ScAsO<sub>3</sub> (R3m) / a search for hops corrected in HSE06 (with a learned potential, which alone relaxed some or all structures) / E<sub>m</sub> (Cu_i, lowest-barrier path, HSE06): 0.76 eV
Lu<sub>6</sub>TaBi<sub>2</sub> (P-62m), (10-10) surface / r2SCAN / surface energy per unit area: 0.8 J m-2